Compound  System  Method  Remark  Result
amorphous gallium zinc oxide with an atomic Ga:Zn ratio of 2:1  O atom (bonded to 2 Ga and 1 Zn; 2.91 Å from the defect) at an O vacancy holding one H (charge -1; as H on metal; the missing O was bonded to 2 Ga and 2 Zn; nearest metals Ga at 1.8 Å, Zn at 2.1 Å, Zn at 2.1 Å, Ga at 2.4 Å and Ga at 3.3 Å)  HSE06 on r2SCAN geometries  such values missed their lab check; a learned potential made the glass; metals trap two of the electrons; includes a lasting rearrangement of the glass  quadrupole coupling C_Q of ¹⁷O 5.97 MHz
amorphous indium zinc oxide with an atomic In:Zn ratio of 5:1  O atom (bonded to 2 In and 1 Zn at 2.07 to 2.10 Å), defect-free, quenched sample 3  HSE06 on r2SCAN geometries  such values missed their lab check; a learned potential made the glass  quadrupole coupling C_Q of ¹⁷O -4.32 MHz
a-In–Ga–Zn–O with cation ratio In:Ga:Zn = 2:1:3  O atom (bonded to 2 In, 1 Ga and 1 Zn; 2.83 Å from the defect) at interstitial H (charge +1; as a hydroxyl; nearest metals Ga at 2.5 Å, In at 2.5 Å, Ga at 2.8 Å, Zn at 2.9 Å and In at 2.9 Å)  r2SCAN  such values missed their lab check; a learned potential made the glass; the sign means little, as η is near 1  quadrupole coupling C_Q of ¹⁷O 2.80 MHz; field-gradient asymmetry η 0.95
a-In–Ga–Zn–O with cation ratio In:Ga:Zn = 5:1:6  O atom (bonded to 1 Ga and 3 Zn at 1.90 to 2.04 Å), defect-free, quenched sample 5  HSE06 on r2SCAN geometries  such values missed their lab check; a learned potential made the glass  quadrupole coupling C_Q of ¹⁷O -2.58 MHz